First-principles data

With DFT (r2SCAN), we obtain for rock-salt BaO (space group Fm3̄m, #225) an average volume per atom of 21.3 Å³/atom.
Calculations on BeHgGe₂As₄ (space group I4̄, #82) with DFT (r2SCAN) yield a G of 42 GPa and a Young's modulus (Y) of 105 GPa.
With DFT (r2SCAN), we obtain for Fe₃Co₄Si (space group I4/mmm, #139) an average volume per atom of 11.2 Å³/atom.
With optB86b-vdW, we obtain for chalcopyrite LiAlTe₂ a magnetic moment of 0.00 μB per atom.
Calculations on KSmO₂ (space group R3̄m, #166) with DFT (r2SCAN) yield a G of 49 GPa and a Young's modulus (Y) of 123 GPa.
Calculations on PbPr₂I₂ (space group R3̄m, #166) with hybrid DFT (HSE06) (remark: 4f levels left out) yield a calculated band gap Eg of 0.31 eV.
With DFT-PBEsol, we obtain for Ta5Ga2C3 (space group R-3m) a bulk elastic modulus of 231 GPa.
With DFT-PBEsol, we obtain for Ti₂CN (110) (space group P4/mmm, #123) a vacuum work function of 3.59 eV.
With DFT (r2SCAN), we obtain for Heusler Ru₂NbGa a magnetic moment of 0.00 μB per atom.
With HSEsol, we obtain for alpha-RbN₃ a calculated min. direct gap of 5.55 eV, a calculated Eg (with SOC) of 5.55 eV, a D_calc of 2.90 g/cm^3 and an energy above the convex hull of competing phases of -86 meV atom⁻¹. In the lab, it shows a density of 2.79 g/cm³ (tetragonal, 298 K).
Calculations on Hf₄TiN₄ (space group I4/m, #87) with DFT (r2SCAN) yield an E_form of -1.74 eV atom⁻¹.
Calculations on Pd₃Cu₁₃ (100) (space group Amm2, #38) with DFT (r2SCAN) yield a surface energy per unit area of 1.71 J/m^2.